[PBE+D3] rhombohedral Sb2SeTe2 in R3m, nanosheet, layer count 1 (remark: doubtful): ionization energy = 5.42 eV
[PBE+D3(BJ)] 2H-S2Sn, nanosheet, 3-layer slab: ionization energy = 6.68 eV; vs observed: S2Sn (P-3m1): ionisation energy 6.44 eV (single crystal, 300 K, slight surface contamination, possible band bending, XPS)
[GGA-PBEsol] orthorhombic AsGa3P2(100) surface in Imm2, 5.8 Å thick: ionization energy = 5.26 eV
[DFT-LDA] tetragonal As3In5Sb2(100) surface in I-4m2, 4.4 Å thick: ionization energy = 4.87 eV
[PBE+D3(BJ)] rhombohedral BiSbSeTe2 in R3m, nanosheet, 2-layer slab (remark: doubtful): ionization energy = 4.86 eV
[r2SCAN meta-GGA] rhombohedral AlAs4Ga3(11-20) surface in R3m, 6.0 Å thick: ionization energy = 5.31 eV
[r2SCAN+rVV10] trigonal In2PSb(11-20) surface in P3m1, 6.6 Å thick: ionization energy = 5.23 eV
[GGA-PBE] monoclinic NbO7ScY2(010) surface in Cm, 9.6 Å thick: ionization energy = 5.55 eV